Simulation summary

At the r2SCAN level, a Ga atom (bonded to 4 O; 3.05 Å from the defect) at an O vacancy holding one H (charge +1; as H on metal; the missing O was bonded to 1 In and 2 Zn; nearest metals Zn at 1.9 Å, In at 1.9 Å, Zn at 1.9 Å, Ga at 3.5 Å and Ga at 3.7 Å) in amorphous 1:2:1 indium-gallium-zinc oxide (remark: not checked against measurements; a learned potential made the glass; includes a lasting rearrangement of the glass; without the cell's charged background, about 0.2 eV higher per unit of positive charge; with the core hole its sign may differ) shows an initial-state Ga 1s binding energy relative to the average for gallium in the defect-free film of 0.52 eV and an initial-state gallium 1s core-electron binding energy minus that of the same atom without the defect of 0.03 eV.
At the LC-ωPBE-D3(BJ)/SMD//B3LYP-D4 level, hydrolytic cleavage of the indium–arsenic bond of the InAs model compound In(OH)2(H2O)-AsH2 by H2O in an aqueous medium (no added explicit waters, c(etchant) = 1 mol dm⁻³, via hydrolysis) (remark: this method missed its lab check; includes the metal's uptake of water; the metal may hold too few waters) shows a ΔG of the reactant complex vs. separated reactants (25 °C) of 6.4 kJ/mol, a TS1 free energy relative to the separate reactants at 25 °C (2 H transfers) of 100.5 kJ/mol, a Gibbs energy of the reaction intermediate referenced to the infinitely separated reactants (bond still intact, nothing newly coordinated to the metal except water, 25 °C) of 42.3 kJ/mol and a G(product complex) − G(separated reactants) at 25 °C of 59.1 kJ/mol.
At the HSE06 ΔSCF on r2SCAN geometries level, a defect pair of an interstitial F atom and Sc incorporated on the Si sublattice in 4H-silicon carbide (4H polytype, charge -2, on the Si site with 4 C at 1.88 to 1.89 Å, atom: C with 3 Si at 1.77 to 1.87 Å, 1 Sc at 2.15 Å and 1 F at 2.25 Å, 2.1 Å from the defect) (remark: such values missed their lab check) shows a C 1s binding energy shift with respect to the corresponding site in the pristine bulk of -2.19 eV and a C 1s core-level binding energy shift relative to the average over C sites in the perfect crystal of -2.22 eV.
According to ωB97M-V//ωB97X-D3(BJ), the exchange reaction NbI5(g) + BCl3(g) → NbClI4(g) + BCl2I(g) (remark: not checked against measurements) has a singlet TS enthalpy at 298 K with respect to the isolated reactants (step 2 of 2) of 20.9 kJ/mol.
At the HSE06 level, Pd incorporated on the Al sublattice in ordered Ga0.875Al0.125As (#216) (atomically ordered alloy) shows a nearest-neighbor Pd-As distance (charge state -2) of 2.42 angstrom and an off-center distance of the Pd dopant, charge state -2 of 0.08 angstrom.
At the harmonic transition-state theory on rev-vdW-DF2 level, the reaction SiH3N(CH3)2* → N(CH3)2* + SiH3* on Si-terminated IrSi(011) (axes b < a < c) precovered with 2.5 CH2CHCH2 per nm² (1.57 nm² cell) (remark: this method missed its lab check on clean surfaces' barriers; the layer rearranges into a higher form than its reference, and a lower one may exist; the path may rise further; any barrier to entering the layer is left out; only an estimate, as no saddle converged; may be too fast, as any rise to the separated fragments isn't counted) shows a log10 of the reactive sticking probability at 300 °C, assuming no blocking by the layer of -5.9.
According to ωB97X-D3(BJ), the gas-phase protolysis SiCl(CH3)3 + CH3C(O)OH → SiCl(CH3)2(OC(CH3)(O)) + CH4 has an entropy of activation at 298 K with respect to the free reactants (singlet channel, 1 bar standard state) of -184.2 J/(mol K) and a ΔZPE‡ (singlet, relative to separated reactants) of -3.3 kJ/mol.
According to LAK with a full core hole on r2SCAN geometries, an O atom (neighbours Ga at 1.94 Å (which has 4 O), Ga at 2.00 Å (4 O), In at 2.16 Å (6 O), In at 2.52 Å (6 O); 1.98 Å from the defect) at an O vacancy (charge 0; the missing O was bonded to 1 In and 2 Ga; nearest metals In at 1.6 Å, Ga at 1.8 Å, Ga at 2.1 Å, In at 2.9 Å and In at 3.6 Å) in amorphous In-Ga-Zn oxide (In:Ga:Zn = 2:3:1) (remark: such values missed their lab check; a learned potential made the glass) has an O K-edge onset energy relative to that of the same atom in the defect-free cell of 0.02 eV and an O K-edge absorption centroid shift relative to the same atom without the defect of 0.07 eV.